amorphous silicon titanium tellurium oxide (Si$_{0.31}$Ti$_{0.11}$Te$_{0.58}$O$_2$) / r2SCAN+rVV10 (remark: a learned potential made the glass) / density ρ: 4.534 g/cm³ / Young modulus: 52.3 GPa / avg. CN of cations: 4.12 / average bond length: 1.847 Å / per-atom formation energy: -1.90 eV/atom
amorphous Hf66Zr20Lu14 oxide / DFT-r2SCAN (remark: a learned potential made the glass) / static dielectric constant ε$_0$: 19.9